DFT results

At the LDA (VWN) level, orthorhombic perovskite potassium niobate shows a calculated Eg of 1.92 eV.